DFT results

compound	space group	theory	remark	energy of formation [eV per atom]
lanthanum manganese cobalt silicide La2MnCoSi2	#115	SevenNet-0 (machine-learned potential)	-	-0.62
CuAu-ordered InGaP2	-	PET-OMAD-S (machine-learned potential)	-	-0.28
Cu4SnP4	P-43m	PBE+D3(BJ)	doubtful: it includes the strain energy of another functional's geometry	0.16
TiMoCo3Al3	R-3m	DFT-PBEsol	-	-0.23
In7P5As2	#160	DFT-PBE	-	-0.24
RuFe2Ni intermetallic	#123	SCAN	doubtful: it includes the strain energy of another functional's geometry	0.02
Sn2Ge3Si7	#8	PET-MAD-S 1.6 (machine-learned potential)	-	0.11
Hf2MoNb2N5	I4mm	DFT (LDA)	doubtful: it includes the strain energy of another functional's geometry	-1.54
PbSiCSn	#156	rev-vdW-DF2	-	0.59
chromium niobium sulfide CrNbS4	#187	r2SCAN+rVV10	doubtful	-0.96
TaTiCN	#160	PET-OMat-S (machine-learned potential)	-	-1.13
magnesium aluminum tin nitride MgAl4SnN6	#8	PET-OMAD-S (machine-learned potential)	-	-1.13